DFT results

r2SCAN+rVV10 predicts that the reaction O-H* + Si2Cl6 → O-SiCl3* + SiHCl3 on a-SiO2 (4.1 OH/nm²) (1.45 nm² cell) (remark: one patch of a glass that a learned potential made; the slab has a lower form) has an atoms-in-molecules (AIM) charge of the reacting O atom at the transition state of -1.57 e and an atoms-in-molecules (AIM) charge of the reacting H atom at the transition state of 0.54 e.